Calculated properties

- surface reaction CHC(C)CHCHC_ads → CHCHC_ads + CHCC_ads on NiSi2(111), Si termination: optB88-vdW//rev-vdW-DF2 (remark: not checked against measurements; the surface itself rearranges) reaction energy (each species adsorbed separately) 0.53 eV
- a-SiO2 with OH coverage of 4.1 nm⁻², C atom (in C6H20AlN3; bonded to 3 H and N; C-N 1.49 Å; one of 4 alike) of reacted Al(NMe2)3 (turned into C6H20AlN3 (with H2 from the slab, on O)), surface coverage 0.69 nm⁻²: PBEsol ΔSCF on r²SCAN+rVV10 geometries (remark: not checked against measurements; one small patch, and a learned potential made the glass; the surface is metastable, as it has a lower form; other products may be lower) core-level C 1s binding-energy shift (relative to C bonded to 3 H and N in gaseous Al(NMe2)3) 0.72 eV
- dissociation of adsorbed NCCN into adsorbed CCN and N on Ir(111): harmonic transition-state theory on RPBE//rev-vdW-DF2 log10 of the forward rate constant in s⁻¹ (200 °C) 3.9, log10 of the forward rate constant in s⁻¹ (300 °C) 5.5, log10 of the forward rate constant in s⁻¹ (400 °C) 6.6, log10 of the backward rate constant in s⁻¹ (300 °C, per site at unit coverages) -3.8
- rutile titanium(IV) oxide, O vacancy, charge +1, spin 1/2, about Cs symmetry, nucleus: Ti with 6 O at 1.91 to 1.99 Å, 3.51 Å from the atom with the most spin: DD-PBE0 on HSE06 geometries (remark: not checked against measurements; the defect's images may have set the spin's place; its structure isn't quite that of the measured centre; the sign means little, as η is near 1) quadrupole coupling eQVzz/h of ⁴⁷Ti -12.5 MHz
- hexagonal gallium mononitride in P63mc, interstitial Na at the I2 stacking fault on (0001), in the q = +1 charge state: r2SCAN (remark: not checked against measurements) segregation energy (on the lowest site in the fault, negative if bound, from the side of the polar fault on which the guest's energy is lower) 0.958 eV, segregation energy (on the lowest site near the fault, negative if bound, from the side of the polar fault on which the guest's energy is lower) 0.008 eV
- tetragonal (P42/nmc) HfO2 with Al on 6.25% of the cation sites, compensating vacancies on 1.56% of the O sites and uncompensated vacancies on 1.56% of the O sites, stress-free, one quasi-random Hf30Al2O62 cell: r²SCAN+rVV10 (remark: this method missed its lab check; the tetragonal cell is distorted, and is tetragonal only on average) energy relative to the polar Pca21 phase 31.2 meV per formula unit
- amorphous HfO2 with no terminating surface groups, reaction [C2H6N]* + HfCl4 → Cl* + [C2H6N]HfCl3* at a full inhibitor layer of (dimethylamino)trimethylsilane (bound by SiMe3(NMe2) → SiC3H9* + C2H6N*; 0.8 per nm²), 1.19 nm² supercell, gas pressure 10 Pa: transition-state theory on rev-vdW-DF2//r²SCAN+rVV10 (remark: not checked against measurements; a higher saddle may lie on the way; an upper limit; in the adsorbed product the ligand only bridges to the surface; one patch of a glass that a learned potential made; other bonds change too; with estimated vibrations) log10 of the net rate per site in s⁻¹, ignoring competing reactions (150 °C) 4.2, log10 of the net rate per site in s⁻¹, ignoring competing reactions (250 °C) 4.1, log10 of the net rate per site in s⁻¹, ignoring competing reactions (350 °C) 4.1
- SMoSe/SeMoS bilayer of Janus MoSSe in the AbA BcB configuration, stacking written from the bottom layer up, anion sites capitalized, field-effect doping with two symmetric gates, 300 K electronic temperature, no relaxation upon doping: rev-vdW-DF2 with spin-orbit coupling (remark: not checked against measurements; rough if the carriers fill a light pocket) Fermi level minus the valence band maximum with 3×10¹³ holes per cm² -40 meV, Fermi level minus the valence band maximum with 1×10¹³ holes per cm² 7 meV, Fermi level minus the valence band maximum with 0.3×10¹³ holes per cm² 44 meV, Fermi level minus the conduction band minimum with 0.3×10¹³ electrons per cm² -65 meV, Fermi level minus the conduction band minimum with 1×10¹³ electrons per cm² -31 meV, Fermi level minus the conduction band minimum with 3×10¹³ electrons per cm² 3 meV
- beta-trisilicon tetranitride, interstitial Pt atom, spin magnetic moments of 1 and 0 μB in charge states -1 and -2, respectively: HSE06 (remark: one charge is never the lowest (negative U); such values missed their lab check) emission width at 0 K (electron capture at charge -1) 0.60 eV, emission width at 0 K (hole capture at charge -2) 0.58 eV
- gas-phase ion-pair formation e⁻ + Nb(NtBu)Br2 → Nb(NtBu)Br⁺ + Br⁻ + e⁻: B2GP-PLYP-D3(BJ)//ωB97X-D3(BJ) (remark: not checked against measurements) thermochemical threshold energy at 0 K 7.83 eV
- monoclinic HfO2(001) sandwiched between Ti3AlC(001) electrodes, added O atom (bonded to 1 Al at 1.83 Å and 4 Ti at 2.03 to 2.06 Å; 4.1 Å into the electrode from the electrode's outer plane) at interstitial O (4.1 Å into the electrode from the electrode's outer plane) in a stack: LAK ΔSCF on r²SCAN geometries (remark: atoms' shifts narrowly missed their lab check; one small model of the interface; the stack's own moments are left out) core-level O 1s binding energy (from the Fermi level, calibrated to one measured line) 531.50 eV
- SiH3N(CH3)2* dissociation to N(CH3)2* and SiH3* on the Si termination of ZrSi2(021) (c < a < b setting): rev-vdW-DF2 (remark: not checked against measurements) reaction energy (each species adsorbed separately) -1.13 eV
- gas-phase reaction CH3CH2SH + SiF(OSiH3)3 → HF + Si(OSiH3)3(SCH2CH3), second reactant: a molecular model of a fluoride; surface modeled: silica: PW6B95-D3(BJ)//ωB97X-D3(BJ) (remark: not checked against measurements) activation enthalpy at 298 K (from separated reactants, singlet path) 149.3 kJ/mol
- low-density amorphous InGaZnO4 (5.53 g/cm³), O atom (bonded to 1 In and 2 Ga at 1.92 to 2.12 Å), defect-free quenched configuration #6: r²SCAN with semicore states (remark: such values missed their lab check; a learned potential made the glass) quadrupole coupling C_Q of ¹⁷O 6.49 MHz
- clean Ge(111)-(2×2) with adatoms, reaction PH3(g) → PH2* + H* (dissociative adsorption; PH2 goes to the Ge rest atom and H to the Ge adatom) at an adatom and the nearest rest atom (bare Ge and bare Ge), lateral cell area of 1.66 nm²: transition-state theory on rev-vdW-DF2//r²SCAN+rVV10 (remark: r2SCAN+rVV10 missed its lab check on barriers) log10 of the rate of crossing the barrier in s⁻¹ (from the gas at 1 Torr, per free site, 300 °C) 0.2, log10 of the rate of crossing the barrier in s⁻¹ (from the gas at 1 Torr, per free site, 400 °C) 0.5, log10 of the rate of crossing the barrier in s⁻¹ (from the gas at 1 Torr, per free site, 500 °C) 0.8
- rutile TiO2, (101) film clamped to the lattice of WO2, space group P1, the ideal rutile cell's axes, single domain at 0 K and fixed strain: PBEsol (remark: the same calculation in r2SCAN+rVV10 missed its lab check; undoped rutile TiO2 comes out much too soft) mean static permittivity 98.3, static permittivity normal to the film 102, static permittivity along a 69.9, static permittivity along b 77.3, static permittivity along c 148